DFT results

Within Boltzmann equation in r2SCAN, the sodium lutetium chloride NaLuCl4 in Pbcn, No. 60 is found to have a share of the lattice thermal conductivity that is tunnelling between modes at 300 K by the Boltzmann equation in r2SCAN of 28.57 %, a ratio of the best direction's lattice thermal conductivity to the worst's at 300 K by the Boltzmann equation in r2SCAN of 1.65, a lattice thermal conductivity in its worst direction at 300 K by the Boltzmann equation in r2SCAN of 0.50 W/(m K), a mean width of the phonons, as a share of their frequency, at 300 K by the Boltzmann equation in r2SCAN of 6.79 %, a mean lattice thermal conductivity at 300 K by the Boltzmann equation in r2SCAN of 0.62 W/(m K) and a mean lattice thermal conductivity in r2SCAN at 300 K in grains of 20 nm of 0.443 W/(m K).
Within Boltzmann equation in r2SCAN+rVV10, wurtzite MgTe in P63mc, No. 186 is found to have a share of the lattice thermal conductivity that is tunnelling between modes at 300 K by the Boltzmann equation in r2SCAN of 0.24 %, a ratio of the best direction's lattice thermal conductivity to the worst's at 300 K by the Boltzmann equation in r2SCAN of 1.20, a lattice thermal conductivity in its worst direction at 300 K by the Boltzmann equation in r2SCAN of 12.61 W/(m K), a mean width of the phonons, as a share of their frequency, at 300 K by the Boltzmann equation in r2SCAN of 0.93 % and a mean lattice thermal conductivity in r2SCAN with dispersion forces at 300 K of 13.4 W/(m K).
the strontium ruthenium oxide Sr4RuO6 in R-3c, No. 167 was studied in Boltzmann equation in r2SCAN, where its share of the lattice thermal conductivity that is tunnelling between modes at 300 K by the Boltzmann equation in r2SCAN equals 11.00 % and its mean width of the phonons, as a share of their frequency, at 300 K by the Boltzmann equation in r2SCAN equals 2.10 %.
Experiment gives In2Se3 (α1, hexagonal) a thermal conductivity of 1.05 W/(m K) (300 K, lattice part). gamma-In2Se3 was studied in Boltzmann equation in r2SCAN+rVV10, where its share of the lattice thermal conductivity that is tunnelling between modes at 300 K by the Boltzmann equation in r2SCAN equals 12.08 %, its ratio of the lattice thermal conductivity in r2SCAN with dispersion forces at 300 K in the best direction to that in the worst equals 1.02, its lattice thermal conductivity in r2SCAN with dispersion forces at 300 K in the worst direction equals 1.26 W/(m K), its mean width of the phonons, as a share of their frequency, in r2SCAN with dispersion forces at 300 K equals 3.0 % and its mean lattice thermal conductivity at 300 K by the Boltzmann equation in r2SCAN equals 1.27 W/(m K).
Within Boltzmann equation in r2SCAN, Cu2BeGeTe4 in I-4, No. 82 is found to have a share of the lattice thermal conductivity that is tunnelling between modes at 300 K by the Boltzmann equation in r2SCAN of 0.49 %, a ratio of the best direction's lattice thermal conductivity to the worst's at 300 K by the Boltzmann equation in r2SCAN of 1.10, a lattice thermal conductivity in its worst direction at 300 K by the Boltzmann equation in r2SCAN of 10.91 W/(m K), a mean width of the phonons, as a share of their frequency, at 300 K by the Boltzmann equation in r2SCAN of 0.99 % and a mean lattice thermal conductivity in r2SCAN at 300 K of 11.7 W/(m K).
Ag2CdGeTe2S2 in C2 was studied in Boltzmann equation in r2SCAN, where its share of the lattice thermal conductivity that is tunnelling between modes at 300 K by the Boltzmann equation in r2SCAN equals 22.73 %, its ratio of the lattice thermal conductivity in r2SCAN at 300 K in the best direction to that in the worst equals 1.13, its lattice thermal conductivity in r2SCAN at 300 K in the worst direction equals 0.47 W/(m K), its mean width of the phonons, as a share of their frequency, in r2SCAN at 300 K equals 7.7 % and its mean lattice thermal conductivity at 300 K by the Boltzmann equation in r2SCAN equals 0.50 W/(m K).
Cu4GeO4 in P42/n, No. 86 was studied in Boltzmann equation in r2SCAN, where its share of the lattice thermal conductivity that is tunnelling between modes at 300 K by the Boltzmann equation in r2SCAN equals 15.29 %, its ratio of the best direction's lattice thermal conductivity to the worst's at 300 K by the Boltzmann equation in r2SCAN equals 1.36, its lattice thermal conductivity in its worst direction at 300 K by the Boltzmann equation in r2SCAN equals 1.73 W/(m K), its mean width of the phonons, as a share of their frequency, at 300 K by the Boltzmann equation in r2SCAN equals 3.30 % and its mean lattice thermal conductivity at 300 K by the Boltzmann equation in r2SCAN equals 2.14 W/(m K).
Experimentally, CdTe (F-43m) has a thermal conductivity of 0.06 W/(cm K) (300 K). wurtzite CdTe in P63mc, No. 186 was studied in Boltzmann equation in r2SCAN+rVV10, where its share of the lattice thermal conductivity that is tunnelling between modes at 300 K by the Boltzmann equation in r2SCAN equals 1.44 %, its ratio of the lattice thermal conductivity in r2SCAN with dispersion forces at 300 K in the best direction to that in the worst equals 1.06, its lattice thermal conductivity in r2SCAN with dispersion forces at 300 K in the worst direction equals 3.86 W/(m K), its mean width of the phonons, as a share of their frequency, in r2SCAN with dispersion forces at 300 K equals 3.0 % and its mean lattice thermal conductivity at 300 K by the Boltzmann equation in r2SCAN equals 3.94 W/(m K).